Simulation summary

Within r2SCAN+D3(BJ), Mg2CdI6 [C2/m, #12] is found to have an energy of formation of -1.29 eV per atom.
Within DFT-PBEsol, SrB2PbO6 [R-3, #148] is found to have an energy of formation of -2.22 eV per atom.
Experimentally, TlCuSe (P4/nmm) has a formation enthalpy of -81.37 kJ/mol (298 K, EMF). TlCuSe [P63/mmc, #194] was studied in MS2, where its energy of formation equals -0.16 eV per atom.
Within r2SCAN+rVV10, Sc4IrCu3 [I4/mmm, #139] (I4/mmm-type order, 50% pairs of dissimilar atoms) is found to have an energy of formation of -0.51 eV per atom.
Within DFT-PBEsol, Hf2VNi3 [R-3m] is found to have an energy of formation of -0.37 eV per atom.
Within PET-OMat-S (machine-learned potential), Sr2YScCu4Zn4 [C2/m, #12] is found to have an energy of formation of -0.25 eV per atom.
LaAu2SbAs [P4/nmm, #129] was studied in DFT-PBEsol, where its energy of formation equals -0.59 eV per atom.
Within DFT-HSE06, ZrGe3 [Cmcm, #63] is found to have an energy of formation of -0.40 eV per atom.